DFT results

At the ωB97X-D3(BJ) level, the gas-phase ligand exchange CuI + Al(N(CH3)2)3 → Cu(N(CH3)2) + Al(N(CH3)2)2I shows a R_Cu–I (reacting bond in reactant 1) of 2.37 angstrom, a MBO(Cu–I) for the reacting bond in the first reactant of 1.04, a q$_{Hirshfeld}$(Cu) in the first reactant of 0.36 e, a separation between the Al and N atoms of the second reactant's reacting bond of 1.78 angstrom, an Al-N Mayer BO (reacting bond, reactant 2) of 1.11 and an aluminum partial charge in reactant 2 (Hirshfeld scheme) of 0.58 e.